At the r2SCAN meta-GGA level, an O atom (bonded to 3 In and 1 Zn; 3.57 Å from the defect) at interstitial H (charge +1; as a hydroxyl; nearest metals In at 2.6 Å, In at 2.8 Å, In at 2.9 Å, In at 2.9 Å and In at 3.1 Å) in a-InZnO (In:Zn = 5:1) (remark: such values missed their lab check; a learned potential made the glass) shows a ¹⁷O quadrupolar coupling constant C_Q of -2.32 MHz and an electric-field-gradient (EFG) asymmetry η of 0.51. At the r2SCAN meta-GGA level, an O atom (bonded to 1 In, 1 Ga and 1 Zn; 2.85 Å from the defect) at an O vacancy (charge 0; the missing O was bonded to 2 Ga and 1 Zn; nearest metals Ga at 1.5 Å, Zn at 1.8 Å, In at 2.5 Å, Ga at 3.0 Å and Zn at 3.2 Å) in amorphous In-Ga-Zn oxide (In:Ga:Zn = 2:3:1) (remark: such values missed their lab check; a learned potential made the glass) shows a ¹⁷O quadrupolar coupling constant C_Q of 5.82 MHz and an electric-field-gradient (EFG) asymmetry η of 0.42. At the LAK on r2SCAN geometries level, an O atom (bonded to 1 In, 1 Ga and 1 Zn; 3.23 Å from the defect) at interstitial H (charge -1; as H on metal; nearest metals Ga at 1.6 Å, Ga at 1.6 Å, Ga at 2.5 Å, Ga at 3.1 Å and Ga at 3.3 Å) in non-crystalline In–Ga–Zn oxide with [In]:[Ga]:[Zn] = 1:4:1 (remark: such values missed their lab check; a learned potential made the glass; usually not the lowest form at this charge; includes a lasting rearrangement of the glass; the sign means little, as η is near 1) shows a ¹⁷O quadrupolar coupling constant C_Q of 3.79 MHz. According to HSE06 on r2SCAN geometries, an O atom (bonded to 3 Ga; 3.81 Å from the defect) at an O vacancy holding one H (charge -1; as H on metal; the missing O was bonded to 1 In and 2 Ga; nearest metals Ga at 1.4 Å, Ga at 1.6 Å, In at 2.4 Å, Ga at 2.9 Å and Ga at 3.4 Å) in a-InGaO (In:Ga = 1:5) (remark: such values missed their lab check; a learned potential made the glass; metals trap two of the electrons, and in HSE06 such forms are almost never as stable as charge +1) has a ¹⁷O quadrupolar coupling constant C_Q of 4.83 MHz. At the HSE06 on r2SCAN geometries level, an O atom (bonded to 2 In and 2 Zn; to 2 In and 1 Zn without the defect; 3.05 Å from the defect) at an O vacancy holding one H (charge -1; as H on metal; the missing O was bonded to 3 In and 1 Zn; nearest metals In at 1.9 Å, In at 2.1 Å, In at 2.6 Å, Zn at 2.7 Å and In at 2.9 Å) in amorphous In-Zn oxide (In:Zn = 2:1) (remark: such values missed their lab check; a learned potential made the glass; it may ionize in a larger cell; metals trap two of the electrons, and in HSE06 such forms are almost never as stable as charge +1) shows a ¹⁷O quadrupolar coupling constant C_Q of 4.06 MHz. At the HSE06 on r2SCAN geometries level, an O atom (neighbours Ga at 1.84 Å (which has 4 O), Zn at 1.93 Å (4 O), In at 2.21 Å (6 O); 3.0 Å from the defect) at an O vacancy (charge +2; the missing O was bonded to 1 Ga and 3 Zn; nearest metals Zn at 2.0 Å, Zn at 2.0 Å, Ga at 2.2 Å, Zn at 2.8 Å and Ga at 3.0 Å) in non-crystalline In–Ga–Zn oxide with [In]:[Ga]:[Zn] = 1:3:6 (remark: such values missed their lab check; a learned potential made the glass; includes a lasting rearrangement of the glass; the sign means little, as η is near 1) shows a ¹⁷O quadrupolar coupling constant C_Q of -3.86 MHz and an electric-field-gradient (EFG) asymmetry η of 0.95. At the r2SCAN meta-GGA level, an O atom (bonded to 2 In and 2 Zn; 3.07 Å from the defect) at an O vacancy (charge 0; the missing O was bonded to 4 Zn; nearest metals Zn at 1.7 Å, Zn at 1.7 Å, Zn at 1.8 Å, Zn at 2.4 Å and Zn at 3.2 Å) in amorphous In-Zn oxide (In:Zn = 1:5) (remark: such values missed their lab check; a learned potential made the glass) shows a ¹⁷O quadrupolar coupling constant C_Q of -1.86 MHz and an electric-field-gradient (EFG) asymmetry η of 0.82. According to LAK on r2SCAN geometries, an O atom (bonded to 4 In; to 3 In without the defect; 2.65 Å from the defect) at interstitial H (charge -1; as a hydroxyl; nearest metals In at 2.6 Å, In at 2.7 Å, In at 2.7 Å, In at 2.9 Å and In at 3.5 Å) in amorphous form of In<sub>2</sub>O<sub>3</sub> (remark: such values missed their lab check; a learned potential made the glass; it may ionize in a larger cell; metals trap two of the electrons, and in HSE06 such forms are almost never as stable as charge +1; includes a lasting rearrangement of the glass) has a ¹⁷O quadrupolar coupling constant C_Q of -1.95 MHz. At the r2SCAN meta-GGA level, an O atom (bonded to 3 In and 1 Zn at 2.08 to 2.23 Å) in a-InZnO (In:Zn = 1:3) (defect-free, quenched sample 6) (remark: such values missed their lab check; a learned potential made the glass) shows a ¹⁷O quadrupolar coupling constant C_Q of -2.01 MHz and an electric-field-gradient (EFG) asymmetry η of 0.19. According to r2SCAN meta-GGA, an O atom (bonded to 1 In, 1 Ga and 1 Zn; 3.82 Å from the defect) at an O vacancy holding one H (charge +1; as H on metal; the missing O was bonded to 1 In and 2 Zn; nearest metals Zn at 1.9 Å, In at 1.9 Å, Zn at 1.9 Å, Ga at 3.5 Å and Ga at 3.7 Å) in non-crystalline In–Ga–Zn oxide with [In]:[Ga]:[Zn] = 1:2:1 (remark: such values missed their lab check; a learned potential made the glass; includes a lasting rearrangement of the glass) has a ¹⁷O quadrupolar coupling constant C_Q of 5.06 MHz and an electric-field-gradient (EFG) asymmetry η of 0.62. At the HSE06 on r2SCAN geometries level, an O atom (neighbours Ga at 1.85 Å (which has 4 O), Ga at 1.85 Å (4 O), In at 2.31 Å (5 O); 2.44 Å from the defect) at an O vacancy (charge 0; the missing O was bonded to 2 In and 2 Ga; nearest metals In at 1.9 Å, Ga at 2.1 Å, Ga at 2.2 Å, In at 2.4 Å and Zn at 2.9 Å) in amorphous In-Ga-Zn oxide (In:Ga:Zn = 2:1:2) (remark: such values missed their lab check; a learned potential made the glass; it may ionize in a larger cell) shows a ¹⁷O quadrupolar coupling constant C_Q of 5.53 MHz and an electric-field-gradient (EFG) asymmetry η of 0.54. At the LAK on r2SCAN geometries level, an O atom (bonded to 1 Ga and 3 Zn; 3.32 Å from the defect) at interstitial H (charge +1; as a hydroxyl; nearest metals Zn at 2.5 Å, Zn at 2.5 Å, Ga at 2.7 Å, Zn at 2.9 Å and Zn at 3.3 Å) in a-GaZnO (Ga:Zn = 1:5) (remark: such values missed their lab check; a learned potential made the glass; the sign means little, as η is near 1) shows a ¹⁷O quadrupolar coupling constant C_Q of -2.48 MHz.